[r²SCAN] YCuOTe (space group P4/nmm): bulk modulus B = 82 GPa
[r²SCAN] LaPtAl2Si (space group I4mm): bulk modulus B = 107 GPa
[r²SCAN] La3Mg3PtIn2 (space group P-62m): bulk modulus B = 53 GPa
[r2SCAN+rVV10] InGeSe (space group R-3m): bulk modulus B = 35 GPa
[r2SCAN+rVV10] C8H13Br2NO4 (space group P21): bulk modulus B = 12 GPa
[r²SCAN] TiPd9In2 (space group P4/mmm): bulk modulus B = 170 GPa
[r²SCAN] discandium carbide (space group P-3m1): bulk modulus B = 82 GPa
[r²SCAN] Rb3K2TlF6 (space group C2/m): bulk modulus B = 33 GPa
[r2SCAN+rVV10] Rb3Au3Sb2 (space group R-3m): bulk modulus B = 22 GPa
[r²SCAN] CaNi2Ga3 (space group Cmcm): bulk modulus B = 96 GPa
[r²SCAN] EuAg2Si2 (space group I4/mmm): bulk modulus B = 85 GPa
[r2SCAN+rVV10] PdGeS3 (space group C2/m): bulk modulus B = 29 GPa
[r²SCAN] ScPt2Ga (space group Cmcm): bulk modulus B = 160 GPa
[r²SCAN] Hf4GeC2S (space group P-6m2): bulk modulus B = 171 GPa
[r²SCAN] La3In5O12 (space group Ia-3d): bulk modulus B = 131 GPa
[r²SCAN] NdGeBO5 (space group P21/c): bulk modulus B = 139 GPa